Calculated properties

Task: estimate the PBE+D3(BJ) result for a sheet of trigonal HfSSe (P-3m1) (thickness of 4 layers).
Answer: cleavage energy 0.45 J/m²

Task: estimate the rev-vdW-DF2 result for a sheet of BN (P-6m2) (3 layers).
Answer: cleavage energy 0.38 J/m²